First-principles data

0.25 ML O(hcp)/Ru(0001)-(2×2), surface Ru atom (bonded to H and 9 Ru; 1.2 Å below the adsorbate-free surface's top heavy atom; one of 3 alike) beside intact adsorbed GaEt3, coverage 0.99 per nm²
functional: RPBE ΔSCF on r2SCAN+rVV10 geometries
remark: its lab check passed, but had no case like this; at best metastable, as a reacted form is lower
core-level Ru 3d5/2 binding energy (from the Fermi level, calibrated to one measured line): 279.59 eV
core-level Ru 3d5/2 binding-energy shift (relative to the substrate's own line): -0.41 eV